Computed values

compound  symmetry  method  remark  net moment [μB/atom]
ZnRh2SiS6  Imma  r²SCAN+rVV10  -  0.00
VWSi2  P21/m  r2SCAN  -  0.00
YCo3Ag3  Cmcm  r2SCAN  the magnetic order is undecided  0.75
Cu2Ta2Se5  P21  r²SCAN+rVV10  -  0.00
Ge3N4  P21/c  r2SCAN  -  0.00
Re2Ru3Os3Ir4  Amm2  r2SCAN  -  0.00
MgTa2N4  P-3m1  r2SCAN  -  0.00
CoMnFeCrN4  P3m1  r2SCAN  the magnetic order is undecided  0.00
Mg2Al2O5  Imma  r2SCAN  -  0.00
CrIr2O7  Cmc21  r²SCAN+rVV10  the magnetic order is undecided  0.03
Sc24Ru12Cd5Zn7  P4mm  r²SCAN+rVV10  -  0.00
SrRhAl  P-6m2  r2SCAN  -  0.00
La2Zn3P4  P-3m1  r²SCAN+rVV10  -  0.00
AlZr2Se6  C2/m  r²SCAN+rVV10  -  0.00
ThZr2Fe9  R-3m  r2SCAN  -  1.51
Mn7OsIr2Ga2  P-4m2  r2SCAN  -  0.27